DFT results

Q: What does r2SCAN+rVV10 give for a wurtzite-phase Al0.67Sc0.33N (0001) layer between two grounded Ti-terminated TiN (111) contacts (rock-salt TiN strained to fit a film 6 cation layers thick, ordered alloy with the less common cation in zigzag chains, sharp interfaces, single domain, polarized toward the interface in question) (remark: not checked against measurements; the electrode is strained by up to 5.6%)?
A: The areal number density of film Sc to electrode Ti contacts is 25.3 per nm², the minimum distance between Sc in the film and Ti in the electrode is 2.77 Å, the average Sc–Ti contact length (Sc in the film, Ti in the electrode) is 3.69 Å, the areal number density of film Al to electrode Ti contacts is 21.7 per nm², the minimum distance between Al in the film and Ti in the electrode is 3.00 Å and the average Al–Ti contact length (Al in the film, Ti in the electrode) is 3.02 Å.